Simulation summary

crystal	system	functional	remark	open-circuit longitudinal sound velocity along the c axis [km/s]
wurtzite AlN co-doped with Zn (4.17% of cation sites) and Si (4.17% of cation sites)	σ = 0, single SQS configuration, Al44Zn2Si2N48	DFT (PBEsol)	-	10.65
wurtzite Al0.67Sc0.33N containing 16.7 at.% gallium relative to total cations	(0001) growth plane, +2% biaxial strain, disorder represented by a single quasi-random Al24Sc16Ga8N48 supercell	DFT-LDA	not checked against measurements	7.84
wurtzite AlN co-doped with Mg (12.5% of cation sites) and Hf (12.5% of cation sites)	σ = 0, single SQS configuration, Al36Mg6Hf6N48	DFT (r2SCAN)	-	8.24
wurtzite GaN containing 25 at.% scandium relative to total cations	(0001) growth plane, +3% biaxial strain, disorder represented by a single quasi-random Ga36Sc12N48 supercell	r2SCAN+rVV10	not checked against measurements	6.99
wurtzite GaN containing 25 at.% dysprosium relative to total cations	σ = 0, single SQS configuration, Ga36Dy12N48	r2SCAN+rVV10	not checked against measurements	6.27
wurtzite AlN containing 37.5 at.% scandium relative to total cations	σ = 0, single SQS configuration, Al30Sc18N48	hybrid DFT (HSE06)	-	8.57
wurtzite AlN with Mg on 16.7% of the cation sites and Ta on 8.33% of the cation sites	(0001) film at -3% biaxial strain, one quasi-random Al36Mg8Ta4N48 cell	DFT-LDA	not checked against measurements	9.40
wurtzite GaN with Sc on 50% of the cation sites	stress-free, one quasi-random Ga24Sc24N48 cell	DFT (r2SCAN)	not checked against measurements	6.62
wurtzite AlN co-doped with Ga (4.17% of cation sites) and Lu (4.17% of cation sites)	σ = 0, single SQS configuration, Al44Ga2Lu2N48	DFT (r2SCAN)	-	10.07
wurtzite Ga0.75Sc0.25N containing 12.5 at.% yttrium relative to total cations	σ = 0, single SQS configuration, Ga30Sc12Y6N48	DFT (r2SCAN)	not checked against measurements	6.71
wurtzite GaN co-doped with Zn (16.7% of cation sites) and Ti (16.7% of cation sites)	(0001) growth plane, -2% biaxial strain, disorder represented by a single quasi-random Ga32Zn8Ti8N48 supercell	DFT (PBEsol)	not checked against measurements	7.74
wurtzite GaN containing 33.3 at.% lanthanum relative to total cations	(0001) growth plane, +2% biaxial strain, disorder represented by a single quasi-random Ga32La16N48 supercell	DFT (PBEsol)	not checked against measurements	5.15
wurtzite Ga0.75Sc0.25N containing 8.33 at.% lutetium relative to total cations	σ = 0, single SQS configuration, Ga32Sc12Lu4N48	hybrid DFT (HSE06)	not checked against measurements	6.70
wurtzite ZnO containing 33.3 at.% beryllium relative to total cations	σ = 0, single SQS configuration, Zn32Be16O48	hybrid DFT (HSE06)	not checked against measurements	7.09
wurtzite Al0.75Sc0.25N with Zr on 6.25% of the cation sites and compensating vacancies on 2.08% of the cation sites	stress-free, one quasi-random Al32Sc12Zr3N48 cell	hybrid DFT (HSE06)	-	8.76
wurtzite ZnO with Mg on 16.7% of the cation sites	(0001) film at -3% biaxial strain, one quasi-random Zn40Mg8O48 cell	DFT (r2SCAN)	not checked against measurements	7.29